First-principles data

Formula  Space group  System  Functional  Remark  Result
p-OSG (SiCOH) with 2 CH3 per 3 Si (cell composition Si27C18O45H54)  -  one Ne atom, min.-energy site, 1 cell, d(center–nearest atom) = 2.46 Å in pristine glass, min. contact d(Ne···H) = 2.54 Å  rev-vdW-DF2 on r2SCAN+rVV10 geometries  not checked against measurements; the glass is a bond-switching model  solution energy (from the free gas, negative if bound) -0.08 eV
thermal Mo ALD on Mo(110) with Mo(PhMe)2 as the precursor and H2O as the co-reactant  -  doses: 10 Pa for 2 s then 100 Pa for 10 s, with 5 s purges  a mean-field microkinetic model on r2SCAN+rVV10//rev-vdW-DF2 (worse than guessing on published processes)  this model missed its lab check; the model has no sink for the precursor's carbon, so any that stays limits growth; saturation is unsure, as dense layers rebuild the surface; no growth of Mo, with solid MoO2 favoured; that may be false, as this functional puts deposition too far uphill; not yet steady  net Mo growth per cycle (200 °C) 0.00 atoms/nm²
an extra Ru atom in amorphous HfO2  -  charge +3, Fermi level at mid-gap, mean over cells' lowest sites  DFT-r2SCAN  not checked against measurements; a learned potential made the glass  solution energy (against bulk Ru) 3.32 eV; solution energy (against a free Ru atom) -2.95 eV
the gas-phase dissociative electron attachment e⁻ + PHMe → PMe⁻ + H  -  -  PBE0-D3(BJ)//ωB97X-D3(BJ)  not checked against measurements  thermochemical threshold energy at 0 K 2.57 eV
monoclinic zirconia  -  substitutional rhodium impurity at the zirconium site (Rh_Zr), μ_tot(q = -2) = 1 μB, μ_tot(q = -3) = 0 μB  DFT-HSE06  one charge is never the lowest (negative U)  mass-weighted displacement ΔQ between the charge states (-2/-3) 2.39 amu^½ Å; largest displacement of an atom between the charge states (-2/-3) 0.19 Å
Be-doped wurtzite GaN with 6.25% cation substitution and compensating N vacancies on 2.08% of N sites  -  zero external stress, random alloy modelled by one Ga45Be3N47 SQS, no domain walls  DFT (LDA)  the same calculation in r2SCAN+rVV10 missed its lab check  piezoelectric constant d33 2.9 pm/V; piezoelectric constant d31 -1.5 pm/V; piezoelectric constant d15 -3.4 pm/V; piezoelectric constant d33,f of a clamped film (along c) 2.12 pm/V
zinc-blende boron phosphide  -  substitutional hafnium impurity at the boron site (Hf_B), Δμi = 0 for all elements, relative to the elemental phases  rev-vdW-DF2 with HSE06 band edges  not converged with the cell's size; not checked against measurements  formation energy with Fermi level in mid gap 4.78 eV; most stable charge with Fermi level in mid gap 1 e
amorphous SiO2 with 4.1 OH per nm²  -  reaction Mo(CO)6 → Mo(CO)5* + CO at a full inhibitor layer of butylphosphonic acid (bound by BuPO3H2 + OH* → PC4H10O3* + H2O; 3.4 per nm²), less one molecule per cell,, 1.45 nm² cell, gas at 10 Pa  transition-state theory on optB88-vdW//r2SCAN+rVV10  not checked against measurements; from a constrained structure, not a true saddle; one patch of a glass that a learned potential made; the slab has a lower form; with estimated vibrations  log10 of the rate constant of the reaction from the adsorbed state in s⁻¹ (250 °C) -10.8
gas-phase ion-pair formation e⁻ + Sr(C5Me5) → Sr⁺ + C5Me5⁻ + e⁻  -  -  r2SCAN-D4//ωB97X-D3(BJ)  not checked against measurements  thermochemical threshold energy at 0 K 7.03 eV
gaseous Si(OH)2(OEt)  -  name: ethoxodihydroxosilicon  r2SCAN-D4//ωB97X-D3(BJ)  not checked against measurements  vertical ionization energy 7.89 eV; adiabatic ionization energy 6.49 eV; vertical electron affinity 0.43 eV; adiabatic electron affinity 1.16 eV; anion vertical detachment energy 2.13 eV
solution-phase Si-Si bond oxidation of SiH2(OH)-SiH2SiH3 (Si cluster model, oxidizer: H2O2, solvent: water)  -  3 additional explicit water molecules, 1 M etchant, stepwise oxidation  DLPNO-CCSD(T)/CBS//B3LYP-D4 plus ωB97M-V/SMD solvation  this method missed its lab check; the change with temperature is unreliable  log10 of the Eyring rate per bond in s⁻¹ (80 °C, 1 mol/L of etchant) -4.7
gaseous SeCl(NH2)⁻  -  doublet, in loosely held pieces, anion of: amidochloroselenium  ωB97X-D3(BJ)  -  Se-Cl distance 4.577 Å; Se-N distance 1.764 Å
w-aluminum nitride  -  substitutional tungsten impurity at the aluminum site (W_Al)  r2SCAN with HSE06 band edges  such peaks were too low in GaN  emission peak if radiative (electron capture at charge +2) 2.50 eV
4H-silicon carbide  #186  substitutional barium impurity at the silicon site (Ba_Si), at the 2a Wyckoff position, CN = 4 (C), d_avg = 1.88 Å, Δμi = 0 for all exchanged species, referenced to the pure elements  DFT-HSE06  not checked against measurements  formation energy with Fermi level at valence band top (charge -2) 12.76 eV
interstitial fluorine in amorphous In2O3  -  total charge -1, fluoride configuration, first shell of F: 3 In at 2.13, 2.24 and 2.63 Å  DFT-r2SCAN  a learned potential made the glass  highest harmonic wavenumber of the defect's atoms, with the host held 375 cm-1; Bader charge of that F -0.80 e
hydrogenated amorphous silicon carbonitride (SiCN:H) with 39% H (modelled as Si36N22C28H54)  -  reaction Si-C + CH3OH → Si-OCH3 + H-C of one molecule with one Si-C bond, at one 1.9 Å bond picked as typical, with the attacked Si bonded to 1 N and 3 C, and the leaving C to 1 H and 3 Si at angles of 104°, 110° and 121° to the bond  r2SCAN+rVV10  this method missed its lab check on reaction energies; the glass is a bond-switching model  reaction energy (from the free gas and the empty glass, negative if favourable) 1.59 eV